First-principles data

crystal	symmetry	method	remark	ΔH_mix relative to VSnO4 (Cmmm) and TiSnO4 (Cmmm) [meV/atom]
TiVSn2O8	Immm	AM05	doubtful: it includes the strain energy of another functional's geometry	6.423